Simulation summary

At the DFT (r2SCAN) level, a (110)-oriented surface of cubic NbO (#221) (6.9 Å film) shows a density of states within about 0.2 eV of the Fermi level of 0.651 states/eV per atom.